Simulation summary

Formula & Case & Functional & Remark & Lowest frequency of resonant phonon scattering, identified from phase shifts, sharp or broad [THz] \\
\hline
4H-SiC & substitutional molybdenum on the silicon site, 4H, Si(k) site, neutral charge state, 2 unpaired electrons & PBEsol (partly with r2SCAN force constants) + T-matrix & not checked against measurements; leaves out scattering by the defect's spin or reorientation; from a small supercell, whose images affect the defect strongly & 3.2 \\